Simulation summary

DD-r²SCANH gives Pb_In in Zn2In3AlO8 (space group R-3m) (1 out of 6) a calculated largest gap near E_F of 2.013 eV and a calculated ε(lowest unoccupied) − ε(highest occupied) of 0.000 eV.
DFT (PBEsol) predicts that CsGeBiBr6 (space group P312) has a calculated largest gap near E_F of 2.635 eV and a calculated ε(lowest unoccupied) − ε(highest occupied) of 2.635 eV.
DFT (PBEsol) gives neutral V_N (site 1 of 3) in Ga6N5P (space group R3) (24 atoms per supercell) a calculated largest gap near E_F of 0.924 eV and a calculated ε(lowest unoccupied) − ε(highest occupied) of 0.000 eV.
vdW-DF2 predicts that Al_Si in MgSnSi2O7 (space group C2) (1 out of 6) has a calculated largest gap near E_F of 2.862 eV and a calculated ε(lowest unoccupied) − ε(highest occupied) of 0.601 eV.